Simulation summary

With rev-vdW-DF2, we obtain for CN adsorbed on Ru(10-11) (A = 0.93 nm²) an electron work function at a surface coverage of 1.1 nm⁻² of 5.39 eV, a layer-averaged Bader charge of the adsorbates at a surface density of 1.1 nm⁻² of -0.88 e, an electron work function at a surface coverage of 2.2 nm⁻² of 5.58 eV, a layer-averaged Bader charge of the adsorbates at a surface density of 2.2 nm⁻² of -0.86 e, an electron work function at a surface coverage of 3.2 nm⁻² of 5.77 eV and a layer-averaged Bader charge of the adsorbates at a surface density of 3.2 nm⁻² of -0.85 e.
With transition-state theory on HSE06-D3(BJ)//r2SCAN+rVV10, we obtain for the reaction Mo(CO)6 → Mo(CO)5* + CO at a full inhibitor layer of butyltrihydroxysilane (bound by Si(nBu)(OH)3 + NH2* → SiC4H11O3* + NH3; 3.4 per nm²), less one molecule per cell, on amorphous Si3N4 with 4.3 NH2 and 4.3 NH per nm² (1.16 nm² cell, gas at 10 Pa) (remark: not checked against measurements; from a constrained structure, not a true saddle; its edge-sharing tetrahedra may be unusually reactive; one patch of a glass that a learned potential made; the reference layer relaxed to a lower form; the slab has a lower form; with estimated vibrations) a log10(r$_{net}$ / s⁻¹) per site at 150 °C, competing reactions neglected of -10.8, a log10(r$_{net}$ / s⁻¹) per site at 250 °C, competing reactions neglected of -8.8 and a log10(r$_{net}$ / s⁻¹) per site at 350 °C, competing reactions neglected of -7.4.
With PBEsol, we obtain for wurtzite Al$_{0.75}$Sc$_{0.25}$N with Be on 18.8% of the cation sites and compensating vacancies on 6.25% of the N sites (zero external stress, random alloy modelled by one Al$_{27}$Sc$_{12}$Be$_{9}$N$_{45}$ SQS) (remark: the same calculation in r2SCAN+rVV10 missed its lab check) an ε$_{xx}$^∞ (x ⊥ c) of 5.23 and an electronic contribution-only relative permittivity ε$_{∞}$,33, 3 ∥ c of 5.55.
Calculations on atomic O adsorbed on Ru/Si-terminated CsCl-type RuSi(110) precovered with 13.4 O per nm² (A = 0.97 nm²) with RPBE//rev-vdW-DF2 (remark: the same calculation in rev-vdW-DF2 missed its lab check on clean surfaces; the surface itself rearranges; the layer rearranges into a lower form than its reference; may include a further rebuilding of the surface) yield a formation energy relative to H$_{2}$O(g) and H$_{2}$(g) of 0.24 eV and a weakening of adsorption relative to the clean surface (positive if weaker) of -0.03 eV.
With LAK + Landauer transport, we obtain for O atom occupying an interstitial site at the asymmetric Σ23 (5 -14 3)/(-5 -13 6) interface between bcc Mo grains misoriented by 40.5° (site 36 of 86, sorted from most to least stable with an ML potential, 0.66 solute atoms nm⁻²) (remark: the same calculation in r2SCAN missed its lab check on pure metals' clean boundaries) a solute-induced increase in specific grain boundary resistance of 0.072 fΩ m², a RA of 1.05 fΩ m², an average electron reflection coefficient, incident from the (5 -14 3) grain of 55.5 %, an average electron reflection coefficient, incident from the (-5 -13 6) grain of 54.7 % and a G/A (Landauer) of 0.5263 ×10¹⁵ S/m².
Calculations on the gas-phase dissociative ionization e⁻ + LaHEt2 → LaEt2⁺ + H + 2 e⁻ with PBE0-D3(BJ)//ωB97X-D3(BJ) (remark: not checked against measurements) yield an E$_{th}$ (thermochemical, 0 K) of 7.50 eV.
Calculations on hydrolytic Si–O cleavage facilitated by aqueous F⁻ in a SiF$_{3}$-OSiH$_{3}$ cluster representing SiO$_{2}$ (1 M etchant, 3 more waters treated explicitly, associative channel) with r2SCAN-D4/SMD//B3LYP-D4 (remark: this method missed its lab check) yield a Gibbs free energy of the reactant complex relative to the separated reactants at 25 °C of 26.9 kJ/mol, a relative Gibbs energy of intermediate 1 (adduct, 25 °C, separated reactants = 0) of -35.8 kJ/mol, a G$_{rel}$(TS2) at 25 °C (Si–O bond making, isolated reactants = 0) of -20.1 kJ/mol, a Gibbs free energy of the second intermediate (adduct) relative to the separated reactants at 25 °C of -38.3 kJ/mol, a ΔG(INT3, adduct) vs. separated reactants at 25 °C of -9.9 kJ/mol and a ΔG(separated reactants → TS4) at 25 °C (H transfer with Si–F bond breaking) of 9.9 kJ/mol.
Calculations on a C atom (in a molecule with no bond to the surface; bonded to 2 H, N and C) of intact adsorbed (3-aminopropyl)triethoxysilane on amorphous SiO$_{2}$ surface at a coverage of 4.1 OH per nm² (surface coverage 0.69 nm⁻²) with r2SCAN on r2SCAN+rVV10 geometries (remark: one small patch, and a learned potential made the glass; the surface is metastable, as it has a lower form) yield a ground-state Bader charge of C of 0.34 e, a QTAIM charge of C in the presence of the core hole, including the hole's charge of -0.76 e and a ΔN$_{Bader}$ of the adsorbate (core-hole state minus ground state, overestimates charge transfer) of 0.07.
With optB88-vdW//rev-vdW-DF2, we obtain for PF$_{3}$ on Ni-terminated δ-Ni$_{2}$Si(100), indexed with b < a < c (remark: the same calculation in rev-vdW-DF2 missed its lab check on binding energies) an adsorption Gibbs free energy ΔG$_{ads}$(T, p) at T = 200 °C and p = 10 Pa, harmonic approximation of -0.36 eV, an adsorption Gibbs free energy ΔG$_{ads}$(T, p) at T = 300 °C and p = 10 Pa, harmonic approximation of -0.11 eV and an adsorption Gibbs free energy ΔG$_{ads}$(T, p) at T = 400 °C and p = 10 Pa, harmonic approximation of 0.13 eV.
Calculations on an O atom (bonded to 2 In and 1 Ga; 3.46 Å from the defect) at an O vacancy (charge 0; the missing O was bonded to 2 In and 1 Zn; nearest metals In at 1.8 Å, Zn at 2.1 Å, In at 2.5 Å, Ga at 3.1 Å and Ga at 3.6 Å) in amorphous InGaZnO4 of low density (5.24 g/cm³) with LAK on r2SCAN geometries (remark: such values missed their lab check; a learned potential made the glass) yield an oxygen-17 quadrupolar coupling C_Q of 4.67 MHz.
Calculations on the reaction GaCl(AsH$_{3}$)(g) → GaCl(g) + AsH$_{3}$(g) with B2GP-PLYP-D3(BJ)//ωB97X-D3(BJ) (remark: not checked against measurements) yield a 0 K bond dissociation energy of 0.16 eV.
Calculations on gaseous BMe3(NMe3) (name: trimethyl(trimethylamine)boron) with binary-encounter-Bethe (BEB) theory on Hartree-Fock orbitals with an ωB97M-V threshold (remark: not checked against measurements) yield a peak electron-impact total ionization cross section (TICS) of 21.8 Å² and an electron energy at which the ionization cross section peaks of 74 eV.